Calculated properties

formula, symmetry, method, result
CsZn2CrBr8, R-3, r2SCAN+U+rVV10, formation energy -1.16 eV per atom
Y2CeTl3S6, C2/m, r2SCAN+rVV10, field gradient Vzz (Y) 1.68 ×10²¹ V/m²; field gradient's asymmetry (Y) 0.16
GaMgN, P4/nmm, r²SCAN, permittivity at 633 nm (ε1) -2.2; permittivity at 633 nm (ε2) 1.9
CsCN5, P21/c, r²SCAN, bulk modulus 20 GPa